Computed values

Crystal	Space group	Case	Theory	Remark	Result
SrMg	Pm-3m	r2SCAN structure	GGA-PBEsol	-	ballistic conductance per unit area across the (001) plane 0.437 ×10¹⁵ S/m²; ballistic conductance per unit area across the (110) plane 0.484 ×10¹⁵ S/m²; ballistic conductance per unit area across the (111) plane 0.510 ×10¹⁵ S/m²
LaRh	Cmcm	r2SCAN structure, axes a < c < b	LAK	-	ballistic conductance per unit area across the (111) plane 0.273 ×10¹⁵ S/m²
LuAuIn	P-62m	r2SCAN structure	HSE	-	ballistic conductance per unit area across the (0001) plane 0.496 ×10¹⁵ S/m²; ballistic conductance per unit area across the (10-10) plane 0.141 ×10¹⁵ S/m²; ballistic conductance per unit area across the (11-20) plane 0.137 ×10¹⁵ S/m²; ballistic conductance per unit area across the (10-11) plane 0.454 ×10¹⁵ S/m²
SrAu3Ge	P4/nmm	r2SCAN structure	HSE	-	ballistic conductance per unit area across the (001) plane 0.570 ×10¹⁵ S/m²; ballistic conductance per unit area across the (100) plane 0.495 ×10¹⁵ S/m²; ballistic conductance per unit area across the (110) plane 0.424 ×10¹⁵ S/m²; ballistic conductance per unit area across the (101) plane 0.585 ×10¹⁵ S/m²; ballistic conductance per unit area across the (111) plane 0.546 ×10¹⁵ S/m²
CaBe2Ge2-type LaIr2Si2	-	r2SCAN structure	r²SCAN	-	ballistic conductance per unit area across the (001) plane 0.234 ×10¹⁵ S/m²; ballistic conductance per unit area across the (100) plane 0.575 ×10¹⁵ S/m²; ballistic conductance per unit area across the (110) plane 0.574 ×10¹⁵ S/m²; ballistic conductance per unit area across the (101) plane 0.554 ×10¹⁵ S/m²; ballistic conductance per unit area across the (111) plane 0.560 ×10¹⁵ S/m²
La3Pd4Si4	Immm	r2SCAN structure, axes a < b < c	LAK	-	ballistic conductance per unit area across the (111) plane 0.462 ×10¹⁵ S/m²
Zr3As2	Pnma	r2SCAN structure, axes b < c < a	LAK	-	ballistic conductance per unit area across the (111) plane 0.219 ×10¹⁵ S/m²
NiBi3	Pnma	r2SCAN structure, axes b < a < c	LAK	without dispersion, so weakly bound layers or chains may lie too far apart	ballistic conductance per unit area across the (111) plane 0.408 ×10¹⁵ S/m²
AgAuCd2	Fm-3m	r2SCAN structure	r²SCAN with spin–orbit coupling	the lattice has imaginary phonons at 295 K in one or more functionals	ballistic conductance per unit area across the (001) plane 0.770 ×10¹⁵ S/m²; ballistic conductance per unit area across the (110) plane 0.755 ×10¹⁵ S/m²; ballistic conductance per unit area across the (111) plane 0.783 ×10¹⁵ S/m²
La3Sn4	Cmcm	r2SCAN structure, axes a < b < c	r²SCAN with spin–orbit coupling	-	ballistic conductance per unit area across the (111) plane 0.204 ×10¹⁵ S/m²
Al2Ti	Cmmm	r2SCAN structure, axes a < c < b	GGA-PBEsol	-	ballistic conductance per unit area across the (001) plane 0.332 ×10¹⁵ S/m²; ballistic conductance per unit area across the (100) plane 0.476 ×10¹⁵ S/m²; ballistic conductance per unit area across the (010) plane 0.395 ×10¹⁵ S/m²; ballistic conductance per unit area across the (110) plane 0.462 ×10¹⁵ S/m²; ballistic conductance per unit area across the (101) plane 0.428 ×10¹⁵ S/m²; ballistic conductance per unit area across the (011) plane 0.338 ×10¹⁵ S/m²
hexagonal Li2Ca	-	r2SCAN structure	r²SCAN	-	ballistic conductance per unit area across the (0001) plane 0.455 ×10¹⁵ S/m²; ballistic conductance per unit area across the (10-10) plane 0.581 ×10¹⁵ S/m²; ballistic conductance per unit area across the (11-20) plane 0.594 ×10¹⁵ S/m²; ballistic conductance per unit area across the (10-11) plane 0.569 ×10¹⁵ S/m²
MoSi2-type Ti2Zn	I4/mmm	r2SCAN structure	HSE	-	ballistic conductance per unit area across the (001) plane 0.497 ×10¹⁵ S/m²; ballistic conductance per unit area across the (100) plane 0.670 ×10¹⁵ S/m²; ballistic conductance per unit area across the (110) plane 0.683 ×10¹⁵ S/m²; ballistic conductance per unit area across the (101) plane 0.659 ×10¹⁵ S/m²; ballistic conductance per unit area across the (111) plane 0.679 ×10¹⁵ S/m²
BaTaSe3	P63/mmc	r2SCAN structure	HSE	without dispersion, so weakly bound layers or chains may lie too far apart	ballistic conductance per unit area across the (0001) plane 0.198 ×10¹⁵ S/m²; ballistic conductance per unit area across the (10-10) plane 0.0802 ×10¹⁵ S/m²; ballistic conductance per unit area across the (11-20) plane 0.0828 ×10¹⁵ S/m²; ballistic conductance per unit area across the (10-11) plane 0.163 ×10¹⁵ S/m²
HfPtAl	P-62c	r2SCAN structure	r²SCAN	-	ballistic conductance per unit area across the (0001) plane 0.387 ×10¹⁵ S/m²; ballistic conductance per unit area across the (10-10) plane 0.174 ×10¹⁵ S/m²; ballistic conductance per unit area across the (11-20) plane 0.178 ×10¹⁵ S/m²; ballistic conductance per unit area across the (10-11) plane 0.295 ×10¹⁵ S/m²
Ta3B2	P4/mbm	r2SCAN structure	r²SCAN	-	ballistic conductance per unit area across the (001) plane 0.615 ×10¹⁵ S/m²; ballistic conductance per unit area across the (100) plane 0.455 ×10¹⁵ S/m²; ballistic conductance per unit area across the (110) plane 0.444 ×10¹⁵ S/m²; ballistic conductance per unit area across the (101) plane 0.566 ×10¹⁵ S/m²; ballistic conductance per unit area across the (111) plane 0.537 ×10¹⁵ S/m²
LaNiC2	Amm2	r2SCAN structure, axes a < b < c	GGA-PBEsol	-	ballistic conductance per unit area across the (111) plane 0.495 ×10¹⁵ S/m²
B2 YAl	-	r2SCAN structure	GGA-PBEsol	-	ballistic conductance per unit area across the (001) plane 0.335 ×10¹⁵ S/m²; ballistic conductance per unit area across the (110) plane 0.345 ×10¹⁵ S/m²; ballistic conductance per unit area across the (111) plane 0.341 ×10¹⁵ S/m²
Zr2CuSi4	Cmcm	r2SCAN structure, axes c < a < b	r²SCAN with spin–orbit coupling	-	ballistic conductance per unit area across the (001) plane 0.353 ×10¹⁵ S/m²; ballistic conductance per unit area across the (100) plane 0.397 ×10¹⁵ S/m²; ballistic conductance per unit area across the (010) plane 0.168 ×10¹⁵ S/m²; ballistic conductance per unit area across the (110) plane 0.396 ×10¹⁵ S/m²; ballistic conductance per unit area across the (101) plane 0.334 ×10¹⁵ S/m²; ballistic conductance per unit area across the (011) plane 0.353 ×10¹⁵ S/m²
V2IrB2	Pnnm	r2SCAN structure, axes c < a < b	GGA-PBEsol	-	ballistic conductance per unit area across the (001) plane 0.686 ×10¹⁵ S/m²; ballistic conductance per unit area across the (100) plane 0.433 ×10¹⁵ S/m²; ballistic conductance per unit area across the (010) plane 0.543 ×10¹⁵ S/m²; ballistic conductance per unit area across the (110) plane 0.467 ×10¹⁵ S/m²; ballistic conductance per unit area across the (101) plane 0.652 ×10¹⁵ S/m²; ballistic conductance per unit area across the (011) plane 0.677 ×10¹⁵ S/m²
Lu6Ni2Sn	Immm	r2SCAN structure, axes a < b < c	LAK	-	ballistic conductance per unit area across the (001) plane 0.140 ×10¹⁵ S/m²; ballistic conductance per unit area across the (100) plane 0.168 ×10¹⁵ S/m²; ballistic conductance per unit area across the (010) plane 0.152 ×10¹⁵ S/m²; ballistic conductance per unit area across the (110) plane 0.165 ×10¹⁵ S/m²; ballistic conductance per unit area across the (101) plane 0.161 ×10¹⁵ S/m²; ballistic conductance per unit area across the (011) plane 0.146 ×10¹⁵ S/m²
ScNi2Si2	I4/mmm	-	RPBE	not checked against measurements	ballistic conductance per unit area across the (001) plane 0.955 ×10¹⁵ S/m²; ballistic conductance per unit area across the (100) plane 0.705 ×10¹⁵ S/m²; ballistic conductance per unit area across the (110) plane 0.668 ×10¹⁵ S/m²; ballistic conductance per unit area across the (101) plane 0.754 ×10¹⁵ S/m²; ballistic conductance per unit area across the (111) plane 0.697 ×10¹⁵ S/m²; orientation-averaged ballistic conductance per unit area 0.798 ×10¹⁵ S/m²
cubic NbC	-	-	TASK	not checked against measurements	ballistic conductance per unit area across the (001) plane 0.919 ×10¹⁵ S/m²; ballistic conductance per unit area across the (110) plane 1.05 ×10¹⁵ S/m²; ballistic conductance per unit area across the (111) plane 1.11 ×10¹⁵ S/m²; orientation-averaged ballistic conductance per unit area 1.05 ×10¹⁵ S/m²
SrTl	Pm-3m	r2SCAN structure	r²SCAN	-	ballistic conductance per unit area across the (001) plane 0.451 ×10¹⁵ S/m²; ballistic conductance per unit area across the (110) plane 0.554 ×10¹⁵ S/m²; ballistic conductance per unit area across the (111) plane 0.606 ×10¹⁵ S/m²